According to r2SCAN+rVV10, Cs2At5Cl [P21/m] has a mean atomic volume of 46.2 A^3/atom.
According to r2SCAN+U, Mn5O8 [R-3m] has a calculated smallest direct gap of 1.04 eV.
At the r²SCAN level, cubic MnBa2TeO6 [#225] shows a net magnetization of 0.00 μB/atom.
At the r²SCAN level, RuSeS [Pca21] shows a theoretical density of 7.20 g/cc and a cohesive energy (E_coh) of 4.52 eV atom⁻¹.